{"compound": "RuCoAl₄", "space_group": "R3̄m, #166", "method": "PBEsol", "density of states within about 0.2 eV of the Fermi level [states/eV per atom]": 0.504}
{"compound": "ScCu₂N₂Cl(112̄0) surface", "space_group": "P6̄m2, #187", "system": "t_film = 4.8 Å", "method": "r2SCAN", "density of states within about 0.2 eV of the Fermi level [states/eV per atom]": 0.747}
{"compound": "Ni3Al4", "space_group": "C2/m", "system": "(001) surface, 13.5 Å film", "method": "vdW-DF-cx", "density of states within about 0.2 eV of the Fermi level [states/eV per atom]": 0.524}
{"compound": "CuGaSTe", "space_group": "Pm, #6", "method": "PBE+D3(BJ)", "density of states within about 0.2 eV of the Fermi level [states/eV per atom]": 0.483}
{"compound": "Nb(110) surface", "system": "t_film = 11.5 Å", "method": "SCAN", "density of states within about 0.2 eV of the Fermi level [states/eV per atom]": 1.278}
{"compound": "AuCdSn₂", "system": "(10-10) film, film thickness ~12 Å, plane indexed on the ordered lattice, Ge replacing the outermost Sn atoms", "method": "PBE", "remark": "doubtful", "density of states within about 0.2 eV of the Fermi level [states/eV per atom]": 0.371}
{"compound": "MgAl₄", "space_group": "P1̄, #2", "method": "PBEsol", "density of states within about 0.2 eV of the Fermi level [states/eV per atom]": 0.380}
{"compound": "CoZrP₂", "space_group": "P4/nmm, #129", "method": "PBE", "density of states within about 0.2 eV of the Fermi level [states/eV per atom]": 0.648}
{"compound": "TiVGeSi₃", "space_group": "C2, #5", "method": "PBE", "density of states within about 0.2 eV of the Fermi level [states/eV per atom]": 0.337}
{"compound": "KCoMnAs₂(100) surface", "space_group": "I4̄m2, #119", "system": "t_film = 7.6 Å", "method": "LDA", "density of states within about 0.2 eV of the Fermi level [states/eV per atom]": 0.472, "spin polarisation near the Fermi level [%]": -1.70, "largest spin moment on one atom [μB]": 2.997}
{"compound": "TaWS₄", "space_group": "Cm, #8", "system": "sheet, 2 ML", "method": "vdW-DF-cx", "density of states within about 0.2 eV of the Fermi level [states/eV per atom]": 0.304}
{"compound": "LiCd(111) surface", "space_group": "Fd3̄m, #227", "system": "t_film = 11.2 Å", "method": "LDA", "density of states within about 0.2 eV of the Fermi level [states/eV per atom]": 0.343}